Simulation summary

We ran r2SCAN on Hf2TiAgC in No. 123 and found that its wavelength (dip in reflectance) is 560 nm and its reflectance (dip in reflectance) is 45 %.